Calculated properties

Within SevenNet-0+D3(BJ) (machine-learned potential), Si2GeO6 (C222, no. 21) (remark: doubtful: the cell and its end members may not have kept one structure) is found to have a ΔH_mix relative to SiO2 (P6222) and GeO2 (P6222) of 5.098 meV/atom.